First-principles data

r2SCAN with semicore states gives an O atom (bonded to 1 In, 2 Ga and 1 Zn at 1.88 to 2.22 Å) in a-InGaZnO4 (low density, 5.24 g/cc) (quenched structure 3, no defects) (remark: such values missed their lab check; a learned potential made the glass) a ¹⁷O NMR quadrupolar coupling parameter C_Q of 2.25 MHz.